Within r2SCAN+rVV10, the reaction Ga-O + H2O → Ga-OH + H-O of one molecule with one Ga-O bond in vitreous InGaZnO4 (at one 1.87 Å bond picked as typical, with the attacked Ga bonded to 5 O, and the leaving O to 1 Ga, 2 Zn and 1 In at angles of 103°, 106° and 131° to the bond, with the molecule beside it, before it reacts) (remark: a learned potential made the glass; other bonds change too) is found to have a net Bader charge of the gallium atom under attack of 1.90 e, a Bader charge q(O) of the leaving atom of -1.30 e, a QTAIM charge of the molecule's O atom of -1.32 e and a Bader effective charge of the H atom that undergoes transfer of 0.64 e.
interstitial B at the coincidence interface of tetragonal MoSi2(110) with TiN(001) (one solute per 1.06 nm² of interface, lattice-matched at 6:12 surface cells with a 1.7° twist, mismatch strain of 2.7% and -3.8% taken up by TiN) was studied in DFT-PBEsol (remark: not checked against measurements; an idealized interface, with no sites tried inside the TiN), where its segregation energy of the most favorable segregation site, with respect to an interstitial site in bulk MoSi2 (negative for binding) equals -2.55 eV.
SiH2Cl2 adsorbed on Si-terminated CoSi2(111) precovered with 5.4 Co per nm² (1.12 nm² cell) was studied in rev-vdW-DF2 (remark: an adsorbed state may be short-lived; it may split as it lands), where its net QTAIM charge on the adsorbate equals -0.18 e, its ΔΦ_ads equals 0.47 eV and its maximum harmonic vibrational wavenumber of the adsorbate equals 1832 cm-1.
a B adatom on Ta(100) was studied in RPBE (remark: not checked against measurements), where its atomic adsorption energy with respect to the isolated atom (negative means binding) equals -6.997 eV.
A P dopant on a Si site (P_Si) in Si2N2O (space group Cmc21) (total spin moment of 0 μB in the +1 charge state and 1 μB in the 0 charge state) was studied in HSE06 + one-dimensional multiphonon theory (remark: one charge is never the lowest (negative U); such values missed their lab check badly, and real capture can be far faster), where its direct non-radiative multiphonon capture cross-section for holes at room temperature, defect initially in charge state 0 equals 1.8e-22 cm², its direct non-radiative multiphonon capture cross-section for holes at 150 K, defect initially in charge state 0 equals 3.8e-23 cm², its direct non-radiative multiphonon capture cross-section for holes at 450 K, defect initially in charge state 0 equals 1.5e-21 cm², its C_p (300 K, direct multiphonon capture, defect charge q = 0 before capture) equals 1.4e-15 cm³/s and its apparent activation energy E_σ for hole capture at charge 0, from the cross-section near 300 K equals 0.11 eV.
Within ωB97M-V//r2SCAN+rVV10, the ligand transfer F* + HBr → Br* + HF, which hands Br to a top Al atom (originally bonded to 4 F and 2 O) on amorphous form of AlOF (surface area of 1.39 nm² per cell) (remark: r2SCAN+rVV10 missed its lab check on barriers; a higher saddle may lie on the way; one site of one small amorphous model; the barrier may be largely the molecule's release from another site; the starting site has a lower form) is found to have a ΔE‡ relative to the adsorbed state of 0.77 eV, an E_TS − E_separated reactants of 0.23 eV, an E_a,rev (from the adsorbed products) of 0.07 eV and an overall energy barrier, desorption included (largest energy rise from any state to any later state) of 0.83 eV.
Within rev-vdW-DF2, Si3H8(ads) → SiH3SiHSiH3(ads) + H(ads) on C54 TiSi2(111) (Si termination, N(CH3)2 precoverage 3.7 nm⁻²) (in-plane cell area 1.36 nm²) (remark: not checked against measurements; an adsorbed state may be short-lived; it may split as it lands; the surface itself rearranges; the layer rearranges into a higher form than its reference, and a lower one may exist) is found to have an energy change of the surface reaction, each species adsorbed on its own of 0.00 eV.
The band of the umbrella of CH3 bonded to O (one mode per cell) at the reacting site before the step OMe* → H2C=O* + H* (earlier: OMe is adsorbed alone) on adsorbate-free Mo(110) (in-plane cell area of 1.1 nm²) was studied in rev-vdW-DF2 (remark: not checked against measurements), where its per-cell infrared absorption intensity for light polarized normal to the surface equals 3.4 km/mol.
Within r2SCAN+rVV10, the etch step (*Ge)(*GeF)2GeF + H2O(g) → (*Ge)(*GeF)2Ge(OH) + HF(g) (H2O replacing F) on slab of Ge(110) whose top-layer atoms are each capped with one F (simulation cell of 1.36 nm²) (remark: its k-points omit Γ, so the gap may be too wide) is found to have a highest occupied level of the slab relative to the vacuum level before reaction of -7.59 eV, an E_LUMO − E_vac of the slab before reaction of -5.52 eV, an E_HOMO − E_vac of the slab (after the step, any gaseous product desorbed) of -7.45 eV and a vacuum-aligned lowest unoccupied level of the product slab, free of gaseous products of -5.41 eV.
Within hybrid DFT (HSE06), a Sn–Cu defect pair (Sn_Hf–Cu_i) in monoclinic HfO2 (space group P21/c) (most stable configuration of each charge state) (remark: not checked against measurements) is found to have a (+2/+1) double donor level above the valence band of 2.46 eV, a pressure coefficient of the (+2/+1) transition level relative to the valence band maximum of 0 meV/GPa and a pressure coefficient of E_C − ε(+2/+1) of 0 meV/GPa.
Within r2SCAN+rVV10 with HSE06 band edges, a Ti dopant on a Cd site (Ti_Cd) in CdTe (at the chemical-potential limit giving the lowest formation energy, Δμ(Ti) = -0.69 eV, Δμ(Cd) = 0 eV (elemental references)) (remark: not checked against measurements) is found to have a defect formation energy at the valence band maximum (q = +2) of -0.30 eV, a defect formation energy at the valence band maximum (q = +1) of 0.03 eV, a defect formation energy at the valence band maximum (q = 0) of 0.91 eV and an energy of defect formation with the Fermi level at the gap centre of 0.81 eV.
An Au dopant on a Ge site (Au_Ge) in argutite (GeO2) (total spin moment of 1 μB in the 0 charge state and 2 μB in the -1 charge state) was studied in HISS (remark: from an extrapolated curve; such barriers missed their lab check, and real ones can be far lower), where its E_b,p (classical, CC diagram, q = -1 before capture) equals 0.75 eV.